Calculated properties

Crystal	Method	Remark	Closest Al(ads)–Co(surf) contact [Å]	Shortest Al(adsorbate)–Al(surface) bond length [Å]	Closest C(ads)–Co(surf) contact [Å]	Closest C(ads)–Al(surf) contact [Å]	Closest H(ads)–Co(surf) contact [Å]	Longest C-C bond length in the adsorbate [Å]
AlH2(EtCp) adsorbed on Al/Co-terminated CoAl(110)	rev-vdW-DF2	some starts fell apart, so it may be short-lived	2.40	2.56	2.06	2.24	1.54	1.53